With HSE06, we obtain for a S_O-Ta_Hf pair in m-hafnium(IV) oxide (charge -1, spin 1, on the O site with 3 Hf at a mean 2.08 Å, about C1 symmetry, nucleus: S with 1 Ta at 2.33 Å, 3 Hf at 2.37 to 3.07 Å and 1 O at 2.68 Å, part of the defect, 2.33 Å from the atom with the most spin) a ³³S quadrupolar coupling constant C_Q of -6.87 MHz, a η_EFG of 0.65, a Voronoi spin population of the atom of 0.058 electrons, a site-projected net spin of s character (PAW sphere) of -0.003 electrons, a p-orbital spin population in the atom's PAW sphere of -0.015 electrons and a d contribution to the site's PAW-sphere spin magnetisation of 0.020 electrons.
Calculations on a Li_Ga-S_O pair in monoclinic gallium sesquioxide (charge +1, spin 1/2, on the Ga site with 4 O at a mean 1.84 Å and the O site with 3 Ga at a mean 1.91 Å, about C1 symmetry, nucleus: S with 1 O at 1.59 Å, 1 Ga at 2.38 Å and 1 Li at 2.47 Å, part of the defect and with the most spin) with PBEsol on HSE06 geometries (remark: this charge is never the stable one) yield a ³³S quadrupolar coupling constant C_Q of 41.9 MHz and a Voronoi spin population of the atom of 0.575 electrons.
With DD-PBE0 on HSE06 geometries, we obtain for a S_C-V_Si pair in 4H-carborundum (4H polytype, charge 0, spin 1, on the hexagonal site of C and the hexagonal site of Si, about Cs symmetry, nucleus: S with 3 Si at 2.16 to 2.17 Å, part of the defect, 3.04 Å from the atom with the most spin) a ³³S quadrupolar coupling constant C_Q of 11.6 MHz and a Voronoi spin population of the atom of 0.024 electrons.
With PBEsol on HSE06 geometries, we obtain for S on N's site next to a vacancy of N in wurtzite AlN (space group P63mc) (charge -1, spin 1/2, about C1 symmetry, nucleus: S with 4 Al at 2.21 to 2.33 Å, part of the defect, 3.46 Å from the atom with the most spin) (remark: the sign means little, as η is near 1) a ³³S quadrupolar coupling constant C_Q of -3.32 MHz.
Calculations on S on Ge's site next to a vacancy of Ge in diamond-cubic Ge (space group Fd-3m) (at the measured lattice, charge -1, spin 1/2, about Cs symmetry, nucleus: S with 3 Ge at 2.41 Å, part of the defect, 3.84 Å from the atom with the most spin) with r²SCAN on HSE06 geometries (remark: probably depends on the cell's size; sensitive to the k-mesh) yield a ³³S quadrupolar coupling constant C_Q of 24.0 MHz and a Voronoi spin population of the atom of 0.006 electrons.